## C20H14F4O4 in P-1
HSE06+D3(BJ) results
theoretical lowest direct bandgap: 3.569 eV

## Bi2WO6 in C2/m, -3% uniaxial strain along [010]
GW (G0W0@r2SCAN) results
theoretical lowest direct bandgap: 3.485 eV

## AgLi2PSe4 in I-42m, tetragonal
hybrid DFT (HSE06) results
theoretical lowest direct bandgap: 2.743 eV
directionally averaged hole effective mass (harmonic mean): 0.935 mₑ

## Rb3NbO4 in I-42m, tetragonal, +4.5% biaxial (100) strain at constant perpendicular cell length
DD-r2SCANH results
theoretical lowest direct bandgap: 6.597 eV

## C10H20MgO12 in P-1, triclinic, under 1.5 GPa pressure
DD-r2SCANH results
theoretical lowest direct bandgap: 6.065 eV

## Mg2PbCl6 in P-31m, trigonal
RS-DDH results
theoretical lowest direct bandgap: 6.256 eV

## Ba2TlNbO6 in R-3, rhombohedral
AM05 results
theoretical lowest direct bandgap: 2.378 eV

## LiVRuSi in F-43m, cubic, same cell size and shape as LiTaRuSi
r2SCAN0 results
theoretical lowest direct bandgap: 2.180 eV

## Hg3AsCl3 in Pm
DFT (r2SCAN) results
theoretical lowest direct bandgap: 0.767 eV

## C8H6Te2 in P21/c, monoclinic
PBE0-1/3 results
theoretical lowest direct bandgap: 4.058 eV

## PbBiAsO5 in P-1, triclinic
HISS results
theoretical lowest direct bandgap: 5.177 eV

## B3 BeS
RS-DDH results
theoretical lowest direct bandgap: 7.135 eV